DFT results

Q: What does r²SCAN give for Zr4Si4As2SeS [Amm2]?
A: The net moment is 0.00 μB/atom.

Task: estimate the r²SCAN result for KTlLa4O4Te3 [Cmmm].
Answer: net moment 0.00 μB/atom